Calculated properties

r2SCAN meta-GGA gives Pd₈Fe in I4/mmm (spins alternating (001) planes) a cell parameter a of 8.281 Å, a c of 3.864 Å, a calculated density of 11.37 g cm⁻³ and an average nearest-neighbor distance of 2.715 Å.
r2SCAN meta-GGA gives V2WO8 in Cmm2 (-0.5% biaxial strain in the (001) plane) a cell parameter a of 3.674 Å, a b lattice parameter of 19.17 Å, a c of 4.001 Å, a calculated density of 4.875 g cm⁻³, an average nearest-neighbor distance of 1.738 Å and a smallest first-neighbour distance of vanadium of 1.601 Å.
r2SCAN meta-GGA predicts that InAg₂SeS₂ in Cc (+1% biaxial strain in the (001) plane) has a cell parameter a of 7.263 Å, a b lattice parameter of 12.65 Å, a c of 7.045 Å, a calculated density of 5.210 g cm⁻³, an average nearest-neighbor distance of 2.499 Å and a smallest first-neighbour distance of silver of 2.473 Å.
r2SCAN+D3(BJ) predicts that C₂₈H₂₄N₂O₄S₄ in P1̄ (at 1 GPa) has a cell parameter a of 4.603 Å, a b lattice parameter of 10.79 Å, a c of 12.41 Å, a calculated density of 1.644 g cm⁻³, an average nearest-neighbor distance of 1.201 Å and a smallest first-neighbour distance of hydrogen of 1.079 Å.
r2SCAN meta-GGA predicts that GaTi₆N in R3̄ has a cell parameter a of 7.791 Å, a c of 6.955 Å, a calculated density of 5.054 g cm⁻³ and an average nearest-neighbor distance of 2.156 Å.
r2SCAN meta-GGA predicts that TaMo₂WO₈ in P2/m has a cell parameter a of 4.942 Å, a b lattice parameter of 2.769 Å, a c of 9.869 Å, a calculated density of 8.418 g cm⁻³, an average nearest-neighbor distance of 1.982 Å and a lattice angle β of the conventional cell of 90.02 degrees.
HSE06+D3 predicts that IBr₃ in P1̄ (at 3 GPa) has a cell parameter a of 5.424 Å, a b lattice parameter of 5.799 Å, a c of 8.395 Å, a calculated density of 5.045 g cm⁻³, an average nearest-neighbor distance of 2.586 Å and a smallest first-neighbour distance of iodine of 2.496 Å.
DFT (PBE) gives Tm4Fe4Ge7 in Fmm2 a cell parameter a of 5.314 Å, a b lattice parameter of 19.51 Å and a c of 19.48 Å.
r2SCAN+D3(BJ) predicts that C₁₀H₁₂Cl₂AgN₄O₂ in P1̄ (at 1.5 GPa) has a cell parameter a of 3.626 Å, a b lattice parameter of 7.160 Å, a c of 11.51 Å, a calculated density of 2.242 g cm⁻³, an average nearest-neighbor distance of 1.269 Å and a smallest first-neighbour distance of nitrogen of 1.321 Å.
HSE06 hybrid DFT predicts that BiGa₂Ir₄Nb₄Sb in I4̄ has a cell parameter a of 6.113 Å, a c of 12.21 Å, a calculated density of 11.73 g cm⁻³, an average nearest-neighbor distance of 2.590 Å, a smallest first-neighbour distance of niobium of 2.548 Å and a maximum distance from Nb to its first-shell neighbors of 3.128 Å.
r2SCAN meta-GGA gives Sc₃Ga₂InN₆ in Amm2 (+1% biaxial strain in the (001) plane) a cell parameter a of 4.613 Å, a b lattice parameter of 3.629 Å, a c of 18.65 Å, a calculated density of 5.035 g cm⁻³, an average nearest-neighbor distance of 2.050 Å and a smallest first-neighbour distance of nitrogen of 1.971 Å.
r2SCAN meta-GGA gives Ga₆IrBa in P4/mmm a cell parameter a of 4.403 Å, a c of 8.272 Å, a calculated density of 7.746 g cm⁻³ and an average nearest-neighbor distance of 2.671 Å.